* the reaction Ir(MeCp)(chd)(g) + 15/2 H2(g) → Ir(s) + C6H6(g) + 6 CH4(g), chd: 1,3-cyclohexadiene: ωB97M-V with measured sublimation enthalpies (remark: this method missed its lab check) reaction enthalpy at 298 K -6.37 eV
* reaction 2 MoO2Cl2(g) + 8 HCOOH(g) → Mo(s) + MoCl4(g) + 8 CO2(g) + 4 H2(g) + 4 H2O(g): ωB97M-V with measured sublimation enthalpies (remark: this method missed its lab check) reaction enthalpy at 298 K -2.44 eV
* WSi2(s) formation via WO2Cl2(g) + 12 SiHCl3(g) → WSi2(s) + 8 SiCl4(g) + 2 SiCl3OH(g) + 5 H2(g): ωB97M(2) with measured sublimation enthalpies and rev-vdW-DF2's formation energy of the solid (remark: the same calculation in ωB97M-V missed its lab check) reaction enthalpy at 298 K -3.69 eV
* reaction RhCl(PF3)2(g) + O2(g) → Rh(s) + 2 POF3(g) + 1/2 Cl2(g): CCSD(T) with measured sublimation enthalpies reaction enthalpy at 298 K -5.59 eV
* reaction Ru(acac)2(CO)2(g) + 3 N2H4(g) → Ru(s) + 6 HCN(g) + 6 CO(g) + 10 H2(g), acac: acetylacetonate: ωB97M-V with measured sublimation enthalpies (remark: this method missed its lab check) reaction enthalpy at 298 K 10.48 eV
* reaction 3 MoBr4(g) + SiCl4(g) + 8 H2(g) → Mo3Si(s) + 12 HBr(g) + 4 HCl(g): ωB97M(2) with measured sublimation enthalpies and rev-vdW-DF2's formation energy of the solid (remark: the same calculation in ωB97M-V missed its lab check) reaction enthalpy at 298 K 2.14 eV
* reaction Cu(acac)2(g) + 8 Al(CH3)2Cl(g) → CuAl2(s) + 2 Al(acac)(CH3)2(g) + 4 Al(CH3)Cl2(g) + 8 CH3(g), acac: acetylacetonate: ωB97M-V with measured sublimation enthalpies and rev-vdW-DF2's formation energy of the solid (remark: this method missed its lab check) reaction enthalpy at 298 K 9.20 eV
* reaction RuH2(PF3)4(g) + 1/2 [AlCl3]2(g) + 1/2 H2(g) → RuAl(s) + 4 PF3(g) + 3 HCl(g): ωB97M-V with measured sublimation enthalpies and rev-vdW-DF2's formation energy of the solid (remark: this method missed its lab check) reaction enthalpy at 298 K 4.48 eV
* reaction 2 Ru(dmbd)(CO)3(g) + Si3H8(g) → Ru2Si3(s) + 6 C2H2(g) + 6 CO(g) + 8 H2(g), dmbd: 2,3-dimethylbutadiene: CCSD(T) with measured sublimation enthalpies and rev-vdW-DF2's formation energy of the solid reaction enthalpy at 298 K 12.96 eV
* reaction RhCp(CO)2(g) + 2 Al(CH3)2Cl(g) → RhAl(s) + Al(CH3)Cl2(g) + CpH(g) + 3/2 C2H2(g) + 2 CO(g) + 5/2 H2(g): CCSD(T) with measured sublimation enthalpies and rev-vdW-DF2's formation energy of the solid reaction enthalpy at 298 K 2.94 eV
* reaction ScCp2Cl(g) + 2 [AlCl3]2(g) + 7 H2(g) → Al3Sc(s) + AlCl(g) + 2 CpH(g) + 12 HCl(g): ωB97M(2) with measured sublimation enthalpies and rev-vdW-DF2's formation energy of the solid (remark: the same calculation in ωB97M-V missed its lab check) reaction enthalpy at 298 K 18.05 eV
* the reaction Ni(CH2CHCH2)Cp(g) + Si2H6(g) → NiSi2(s) + CpH(g) + CH3CHCH2(g) + 2 H2(g): CCSD(T) with measured sublimation enthalpies and rev-vdW-DF2's formation energy of the solid reaction enthalpy at 298 K -2.27 eV
* deposition of NbSi2(s) from NbBr5(g) and 13/4 SiH2Cl2(g), releasing 5/4 SiBr4(g) and 13/2 HCl(g): ωB97M(2) with measured sublimation enthalpies and rev-vdW-DF2's formation energy of the solid (remark: the same calculation in ωB97M-V missed its lab check) reaction enthalpy at 298 K 2.17 eV
* reaction Ni(acac)2(g) + 5 AlH(CH3)2(g) → NiAl3(s) + 2 AlH2(acac)(g) + 2/7 CH2CCHCCH(g) + 29/14 H2(g) + 60/7 CH3(g), acac: acetylacetonate: ωB97M-V with measured sublimation enthalpies and rev-vdW-DF2's formation energy of the solid (remark: this method missed its lab check) reaction enthalpy at 298 K 9.91 eV
* reaction Ta(N(CH3)2)5(g) + 4 SiH2I2(g) → TaSi2(s) + 2 SiI4(g) + 5 HCN(g) + 13/2 H2(g) + 5 CH4(g): ωB97M(2) with measured sublimation enthalpies and rev-vdW-DF2's formation energy of the solid (remark: the same calculation in ωB97M-V missed its lab check) reaction enthalpy at 298 K 3.73 eV
* reaction 3 MoO2Br2(g) + 4 SiHCl3(g) + 4 H2(g) → MoSi2(s) + 2 MoOBr3(g) + 2 SiCl4(g) + 4 HCl(g) + 4 H2O(g): ωB97M(2) with measured sublimation enthalpies and rev-vdW-DF2's formation energy of the solid (remark: the same calculation in ωB97M-V missed its lab check) reaction enthalpy at 298 K 1.32 eV
* reaction 3 NiCp(NO)(g) + AlCl3(g) + 21/2 H2(g) → Ni3Al(s) + 3 CpH(g) + 3 HCl(g) + 3 NH3(g) + 3 H2O(g): ωB97M-V with measured sublimation enthalpies and rev-vdW-DF2's formation energy of the solid (remark: this method missed its lab check) reaction enthalpy at 298 K -12.37 eV
* reaction Ni(acac)2(g) + SiH3CH3(g) → NiSi(s) + 1/2 CH2CCHCCH(g) + 3/2 CH3CCH(g) + 4 CO(g) + 6 H2(g), acac: acetylacetonate: CCSD(T) with measured sublimation enthalpies and rev-vdW-DF2's formation energy of the solid reaction enthalpy at 298 K 7.56 eV
* the reaction IrF6(g) + 4/5 Si2H6(g) → IrSi(s) + 3/5 SiHF3(g) + 21/5 HF(g): ωB97M-V with measured sublimation enthalpies and rev-vdW-DF2's formation energy of the solid (remark: this method missed its lab check) reaction enthalpy at 298 K -11.54 eV